DFT results

| Compound | Symmetry | Theory | Remark | E_f [eV/atom] |
|---|---|---|---|---|
| magnesium gallium oxide (MgGa2O4) | No. 63 | DFT-LDA | doubtful: it includes the strain energy of another functional's geometry | -2.55 |